DFT results

| crystal | symmetry | system | functional | phonon-limited resistivity at 77 K from the Ziman formula (r2SCAN, including any spin-orbit correction) [μΩ-cm] |
|---|---|---|---|---|
| Hf4B2BiS | P-6m2 | spin-orbit: if heavy | the Boltzmann equation for a metal (r2SCAN, scaled by Ziman's formula, with PBEsol's spin-orbit correction) | 5.30 |
| WMo2Tc3Al | P4/mmm | spin-orbit: if heavy | the Boltzmann equation for a metal (r2SCAN, scaled by Ziman's formula, with PBEsol's spin-orbit correction) | 2.50 |
| Cu3GaTe4 | I-42m | spin-orbit: if heavy | the Boltzmann equation for a metal (r2SCAN, scaled by Ziman's formula, with PBEsol's spin-orbit correction) | 5.55 |
| Mg2PtCu | Fm-3m | spin-orbit: if heavy | the Boltzmann equation for a metal (r2SCAN, scaled by Ziman's formula, with PBEsol's spin-orbit correction) | 1.34 |
| LuBiO2 | R-3m | - | the Boltzmann equation for a metal (r2SCAN, scaled by Ziman's formula, with PBEsol's spin-orbit correction) | 12.59 |
| LuRh2In | Fm-3m | spin-orbit: if heavy | the Boltzmann equation for a metal (r2SCAN, scaled by Ziman's formula, with PBEsol's spin-orbit correction) | 2.33 |
| Sc2PbC | R-3m | spin-orbit: if heavy | the Boltzmann equation for a metal (r2SCAN, scaled by Ziman's formula, with PBEsol's spin-orbit correction) | 4.84 |
| Hf3B4Se | P-6m2 | spin-orbit: if heavy | the Boltzmann equation for a metal (r2SCAN, scaled by Ziman's formula, with PBEsol's spin-orbit correction) | 1.21 |
| anti-CdI2-type tantalum hemicarbide | - | spin-orbit: if heavy | the Boltzmann equation for a metal (r2SCAN, scaled by Ziman's formula, with PBEsol's spin-orbit correction) | 3.45 |
| Pt3Zn2Te | I4/mmm | spin-orbit: if heavy | the Boltzmann equation for a metal (r2SCAN, scaled by Ziman's formula, with PBEsol's spin-orbit correction) | 15.55 |
| RhIr2Sn3 | Pmc2_1 | spin-orbit: if heavy | the Boltzmann equation for a metal (r2SCAN, scaled by Ziman's formula, with PBEsol's spin-orbit correction) | 1.28 |
| ScHfN2 | P4/mmm | spin-orbit: if heavy | the Boltzmann equation for a metal (r2SCAN, scaled by Ziman's formula, with PBEsol's spin-orbit correction) | 0.79 |